* monoclinic O₂Zr (space group P2₁/c), pair made of substitutional fluorine on the oxygen site and substitutional calcium on the zirconium site (F(O)–Ca(Zr)), charge 0, spin 1/2, on the O site with 3 Zr at a mean 2.09 Å, about C1 symmetry, nucleus: Zr with 7 O at 2.05 to 2.30 Å, 4.03 Å from the atom with the most spin: PBEsol on HSE06 geometries (remark: this charge is never the stable one; the sign means little, as η is near 1) quadrupolar coupling constant of ⁹¹Zr 25.0 MHz